HSE06 ΔSCF on r2SCAN+rVV10 geometries gives an N atom (bonded to H, and to O and 2 Hf of the surface) of intact adsorbed NH on a-HfO<sub>2</sub> (6.7 OH/nm²) (at a coverage of 0.84/nm²) (remark: its lab check passed, but had no case like this; one small patch, and a learned potential made the glass; a bond of the surface opens) a BE(N 1s) relative to E<sub>vac</sub> of the surface prior to adsorption (single-line experimental calibration) of 403.47 eV.
HSE06 ΔSCF on r2SCAN+rVV10 geometries gives a surface N atom (bonded to 2 Si, and to O of the adsorbate; 0.3 Å above the adsorbate-free surface's top heavy atom) beside reacted O3 (split into OH (with H from the slab, on Si), O (on Si) and O (on N)) on β-Si3N4(0001) with 6.0 Si-H and 6.0 NH per nm² (at a coverage of 0.67/nm²) (remark: its lab check passed, but had no case like this; other products may be lower; less sure, as electrons probably drifted into a level that the hole pulls down) a BE(N 1s) relative to E<sub>vac</sub> of the surface prior to adsorption (single-line experimental calibration) of 404.17 eV and a nitrogen 1s core-electron binding energy shift (ΔCEBE) from the same level in the substrate of 2.68 eV.